DFT-LDA predicts that wurtzite ZnO with Ca on 25% of the cation sites ((0001) film at +3% biaxial strain, one quasi-random Zn36Ca12O48 cell) (remark: not checked against measurements) has a k_t² of 25.5 %.

r2SCAN+rVV10 gives wurtzite GaN with Mg on 12.5% of the cation sites and Sn on 12.5% of the cation sites (stress-free, one quasi-random Ga36Mg6Sn6N48 cell) (remark: not checked against measurements) a k_t² of 3.2 %.

HSE gives wurtzite AlN with Sr on 25% of the cation sites and Sn on 25% of the cation sites (stress-free, one quasi-random Al24Sr12Sn12N48 cell) (remark: the same calculation in r2SCAN+rVV10 missed its lab check) a k_t² of 7.9 %.

r²SCAN predicts that Lu-doped wurtzite GaN with Lu on 33.3% of cation sites ((0001) film, +2% biaxial strain, one Ga32Lu16N48 SQS) (remark: not checked against measurements) has a k_t² of 16.4 %.

DFT-LDA gives wurtzite Zn0.67Mg0.33O with Si on 4.17% of the cation sites and compensating vacancies on 4.17% of the cation sites (stress-free, one quasi-random Zn28Mg16Si2O48 cell) (remark: not checked against measurements) a k_t² of 14.9 %.